{"formula": "bare Si(001)-(2×1) surface with rebonded SB steps", "case": "reaction GeCl2(g) → GeCl2* (addition to dangling bonds; the Ge atom bridges the two sites) at the two atoms of the upper terrace's last dimer (bare Si and bare Si), 4.73 nm² simulation cell", "xc": "HSE06-D3(BJ)//r²SCAN+rVV10", "remark": "r2SCAN+rVV10 missed its lab check on barriers; a lower path may exist; a structure isn't fully relaxed; other bonds change too; the steps were kept buckled, though a level form with spins is lower in some methods", "activation barrier (from the start of the path) [eV]": 0.82}
{"formula": "reaction Ru(cyclo[C(CHCH3)CHCHCHCH])(EtCp)* → Ru(EtCp)* + cyclo[C(CHCH3)CHCHCHCH]* on Ru(0001)", "xc": "harmonic transition-state theory on rev-vdW-DF2", "remark": "this method missed its lab check on barriers", "log10 of the forward rate constant in s⁻¹ (200 °C)": 12.1, "log10 of the forward rate constant in s⁻¹ (300 °C)": 12.3, "log10 of the forward rate constant in s⁻¹ (400 °C)": 12.5, "log10 of the backward rate constant in s⁻¹ (300 °C, per site at unit coverages)": 4.0}
{"formula": "MnP-type NiSi with Mg substituted on Ni sites at the (110) twin boundary", "case": "replacing the least crowded nickel atom, one solute atom for every 0.68 nm²", "xc": "r²SCAN", "remark": "not checked against measurements", "segregation energy from a substitutional site in bulk NiSi (negative if bound) [eV]": -0.86}
{"formula": "amorphous Ga-Zn mixed oxide with a molar Ga-to-Zn ratio of 1:1", "case": "Ga atom (neighbours O at 1.83, 1.91, 1.92 and 1.95 Å; nearest metal Zn at 2.78 Å; 1.81 Å from the defect) at an O vacancy (charge +1; the missing O was bonded to 2 Ga and 2 Zn; nearest metals Ga at 1.8 Å, Ga at 1.8 Å, Zn at 2.3 Å, Zn at 2.4 Å and Zn at 3.5 Å)", "xc": "LAK on r²SCAN geometries", "remark": "a learned potential made the glass; this form is never the stable one in HSE06", "net s spin on the atom (in its PAW sphere) [electrons]": 0.008, "net p spin on the atom (in its PAW sphere) [electrons]": 0.007, "net d spin on the atom (in its PAW sphere) [electrons]": 0.007}
{"formula": "gas-phase addition of HCl to MoO2I2 to form MoO(OH)ClI2", "xc": "transition-state theory with Eckart tunneling on ωB97M-V//ωB97X-D3(BJ)", "remark": "not checked against measurements; part of the path wasn't followed, so the barrier may be higher; may be far slower at low pressure", "log10 of the rate constant in cm³ molecule⁻¹ s⁻¹ (100 °C, high-pressure limit)": -22.2, "log10 of the rate constant in cm³ molecule⁻¹ s⁻¹ (200 °C, high-pressure limit)": -20.4, "log10 of the rate constant in cm³ molecule⁻¹ s⁻¹ (300 °C, high-pressure limit)": -19.1, "log10 of the rate constant in cm³ molecule⁻¹ s⁻¹ (400 °C, high-pressure limit)": -18.3}
{"formula": "amorphous InGaZnO4 (cooled at 270 K/ps)", "case": "Zn atom (bonded to 4 O; 3.66 Å from the defect) at interstitial H (charge -1; as H on metal; nearest metals Ga at 1.8 Å, Zn at 1.8 Å, Zn at 2.0 Å, Ga at 2.7 Å and In at 3.5 Å)", "xc": "HSE06 on r²SCAN geometries", "remark": "such values missed their lab check; a learned potential made the glass; usually not the lowest form at this charge", "quadrupole coupling C_Q of ⁶⁷Zn [MHz]": 19.0}
{"formula": "the gas-phase abstraction Ru(PhEt)(chd) + OH → Ru(cyclo[CH2CHCHCHCHCH])(PhEt) + H2O", "case": "PhEt: ethylbenzene, chd: 1,3-cyclohexadiene", "xc": "ωB97X-D3(BJ)", "activation entropy at 298 K and 1 bar (from separated reactants, doublet path) [J/(mol K)]": -149.7, "zero-point contribution to the activation enthalpy (from separated reactants, doublet path) [kJ/mol]": -3.0}
{"formula": "amorphous In-Ga mixed oxide with a molar In-to-Ga ratio of 1:1", "case": "O atom (neighbours In at 2.16 Å (which has 6 O), In at 2.16 Å (6 O), In at 2.22 Å (5 O), In at 2.32 Å (4 O); 3.7 Å from the defect) at an O vacancy (charge 0; the missing O was bonded to 4 In; nearest metals In at 1.7 Å, In at 2.1 Å, In at 2.5 Å, In at 2.6 Å and Ga at 3.8 Å)", "xc": "HSE06 on r²SCAN geometries", "remark": "such values missed their lab check; a learned potential made the glass; includes a lasting rearrangement of the glass", "quadrupole coupling C_Q of ¹⁷O [MHz]": 1.62, "field-gradient asymmetry η": 0.83}
{"formula": "reaction Mo((CH3)3CN)2(N(CH3)2)2* + O* → Mo(CH3C(CH2)(CH3)N)((CH3)3CN)(N(CH3)2)2* + OH* on Mo(110)", "xc": "harmonic transition-state theory on RPBE//rev-vdW-DF2", "log10 of the forward rate constant in s⁻¹ (200 °C, per site at unit coverages)": -1.3, "log10 of the forward rate constant in s⁻¹ (300 °C, per site at unit coverages)": 1.1, "log10 of the forward rate constant in s⁻¹ (400 °C, per site at unit coverages)": 2.9, "log10 of the backward rate constant in s⁻¹ (300 °C, per site at unit coverages)": 10.1}
{"formula": "the fcc Ir(111) / about 15 Å of melt-quenched TiN / fcc Ir(111) junction", "case": "the lowest in energy of 3 small samples, listed from the bottom up, close-packed rows parallel, the two leads aligned", "xc": "PBEsol", "remark": "the same calculation in r2SCAN missed its lab check; a learned potential made the glass", "rigid work of separation (at the weakest rigid cut) [J/m²]": 4.33, "relaxed work of separation (at the weakest rigid cut) [J/m²]": 3.74, "rigid work of separation (between the lower Ir and the TiN) [J/m²]": 5.60, "rigid work of separation (between the TiN and the upper Ir) [J/m²]": 4.70}
{"formula": "beta-Si3N4", "sg": "P63/m", "case": "interstitial Si, defect charge of +2", "xc": "r²SCAN", "Bader charge of Si (one atom 0.0 Å from the defect's centre) [e]": 1.30, "Bader charge of N (mean over 2 atoms 2.1 Å from the defect's centre) [e]": -2.32, "Bader charge of N (mean over 2 atoms 2.5 Å from the defect's centre) [e]": -2.27, "Bader charge of Si (one atom 2.6 Å from the defect's centre) [e]": 3.06, "Bader charge of Si (one atom 2.7 Å from the defect's centre) [e]": 3.07, "Bader charge of Si (one atom 2.8 Å from the defect's centre) [e]": 3.07}
{"formula": "first transition state in the aqueous cleavage of the Si-N bond of Si(OH)3-NHSiH3 (a cluster model of silicon nitride) by two HF", "case": "3 further explicit waters, etchant at 1 mol/L, its parts already together, associative path; at this point: Si-F forms and H transfer", "xc": "B3LYP-D4/C-PCM", "Si-N distance (bond to the leaving group) [Å]": 1.875, "magnitude of the imaginary frequency [cm-1]": 174, "Si-F distance (forming bond) [Å]": 2.327, "angle between the forming bond and the bond to the leaving group [degrees]": 173}